Simulation summary

* fluorite-type PtAl$_{2}$(110) surface [Fm$\bar{3}$m], slab: large: RPBE RPBE-calculated oxygen adsorption energy ΔE_O* -1.491 eV
* Mg$_{3}$TiNi$_{2}$(111) surface [Fd$\bar{3}$m]: RPBE RPBE-calculated oxygen adsorption energy ΔE_O* -2.48 eV
* Fe2Al3Si [Fd-3m], (111) surface: RPBE RPBE-calculated oxygen adsorption energy ΔE_O* -1.416 eV
* Gd$_{2}$Ni$_{7}$(0001) surface [R$\bar{3}$m]: RPBE RPBE-calculated oxygen adsorption energy ΔE_O* -1.329 eV
* CuNi$_{3}$O$_{6}$(100) surface [Cmmm]: RPBE RPBE-calculated oxygen adsorption energy ΔE_O* 1.282 eV, energy of adsorption of OOH (GGA-RPBE) 3.45 eV, RPBE adsorption energy difference ΔE_O − ΔE_OOH -2.16 eV
* Gd$_{3}$Ni$_{7}$B$_{2}$(0001) surface [P6$_{3}$/mmc]: RPBE RPBE-calculated oxygen adsorption energy ΔE_O* -2.586 eV
* Mg$_{2}$Ag$_{5}$Al [Pbam]: RPBE RPBE-calculated oxygen adsorption energy ΔE_O* -0.661 eV
* BaPd$_{6}$Ga$_{4}$(20$\bar{2}$1) surface [P$\bar{6}$m2]: RPBE RPBE-calculated oxygen adsorption energy ΔE_O* -0.04 eV, energy of adsorption of CO (GGA-RPBE) -1.15 eV, RPBE adsorption energy difference ΔE_O − ΔE_CO 1.112 eV
* Ni2MnGa [I4/mmm], (112) surface: RPBE (remark: relaxed again to a c axis 6% longer than its try's) RPBE-calculated oxygen adsorption energy ΔE_O* 0.119 eV
* HfNb2C3 [P-3m1], (10-12) surface: RPBE RPBE-calculated oxygen adsorption energy ΔE_O* 0.198 eV
* Nb$_{2}$Ni$_{3}$Si(10$\bar{1}$2) surface [P6$_{3}$/mmc], slab: large: RPBE RPBE-calculated oxygen adsorption energy ΔE_O* -1.369 eV
* LaSn2 [Cmmm], (010) surface: RPBE RPBE-calculated oxygen adsorption energy ΔE_O* -1.337 eV
* TiCoGa$_{5}$(112) surface [P4/mmm]: RPBE RPBE-calculated oxygen adsorption energy ΔE_O* -0.43 eV, energy of adsorption of CO (GGA-RPBE) -1.82 eV, RPBE adsorption energy difference ΔE_O − ΔE_CO 1.38 eV
* CuSn$_{2}$Sb$_{3}$(100) surface [Cc]: RPBE (remark: relaxed again to a volume 9% larger than its try's) RPBE-calculated oxygen adsorption energy ΔE_O* 0.751 eV, energy of adsorption of OOH (GGA-RPBE) 3.22 eV, RPBE adsorption energy difference ΔE_O − ΔE_OOH -2.47 eV
* rock-salt ScN [Fm-3m], (100) surface: RPBE RPBE-calculated oxygen adsorption energy ΔE_O* 1.195 eV
* LaNi$_{2}$As$_{2}$(100) surface [P4/nmm], slab: large: RPBE RPBE-calculated oxygen adsorption energy ΔE_O* -1.212 eV
* kagome Fe3Sn2 [R-3m], (0001) surface: RPBE RPBE-calculated oxygen adsorption energy ΔE_O* -0.11 eV, energy of adsorption of CO (GGA-RPBE) -1.28 eV, RPBE adsorption energy difference ΔE_O − ΔE_CO 1.17 eV
* Ti$_{3}$Re$_{2}$Cd(001) surface [P4/mmm]: RPBE RPBE-calculated oxygen adsorption energy ΔE_O* -2.13 eV
* LaCoPO(111) surface [P4/nmm]: RPBE RPBE-calculated oxygen adsorption energy ΔE_O* -1.24 eV, RPBE-calculated nitrogen adsorption energy ΔE_N* -1.05 eV, DFT-RPBE ΔΔE_ads(N − O) 0.19 eV
* ScGe$_{2}$ [Cmcm]: RPBE (remark: −1.24 eV on another face) RPBE-calculated oxygen adsorption energy ΔE_O* -0.77 eV
* Fe$_{3}$Ga$_{3}$Si$_{2}$(10$\bar{1}$) surface [P$\bar{1}$]: RPBE RPBE-calculated oxygen adsorption energy ΔE_O* -0.52 eV, RPBE-calculated nitrogen adsorption energy ΔE_N* 0.23 eV, DFT-RPBE ΔΔE_ads(N − O) 0.745 eV
* La$_{7}$Ni$_{16}$ [I$\bar{4}$2m]: RPBE RPBE-calculated oxygen adsorption energy ΔE_O* -1.61 eV
* TiFe$_{7}$(110) surface [Im$\bar{3}$m]: RPBE RPBE-calculated oxygen adsorption energy ΔE_O* -1.33 eV, RPBE-calculated carbon adsorption energy ΔE_C* 0.93 eV, DFT-RPBE ΔΔE_ads(C − O) 2.261 eV
* V$_{3}$C(010) surface [Cmcm]: RPBE RPBE-calculated oxygen adsorption energy ΔE_O* -2.61 eV
* Fe$_{5}$Co$_{4}$(110) surface [I4/mmm]: RPBE RPBE-calculated oxygen adsorption energy ΔE_O* -0.56 eV
* Nb4SiC2 [Cmcm], (130) surface: RPBE RPBE-calculated oxygen adsorption energy ΔE_O* -2.012 eV
* SrPtGe3 [I4mm], (100) surface: RPBE RPBE-calculated oxygen adsorption energy ΔE_O* -0.70 eV, energy of adsorption of CO (GGA-RPBE) -0.64 eV, RPBE adsorption energy difference ΔE_O − ΔE_CO -0.06 eV
* CaCu3Ru4O12 [Im-3], (100) surface, slab: large: RPBE RPBE-calculated oxygen adsorption energy ΔE_O* 1.346 eV
* L10 FeNi [P4/mmm], (101) surface: RPBE RPBE-calculated oxygen adsorption energy ΔE_O* -0.31 eV, energy of adsorption of CO (GGA-RPBE) -1.40 eV, RPBE adsorption energy difference ΔE_O − ΔE_CO 1.09 eV
* TiGeSi(010) surface [Cmcm]: RPBE RPBE-calculated oxygen adsorption energy ΔE_O* -0.03 eV
* Hf6Co16Si7 [Fm-3m], (110) surface: RPBE RPBE-calculated oxygen adsorption energy ΔE_O* -2.31 eV, RPBE-calculated carbon adsorption energy ΔE_C* 0.69 eV, DFT-RPBE ΔΔE_ads(C − O) 2.997 eV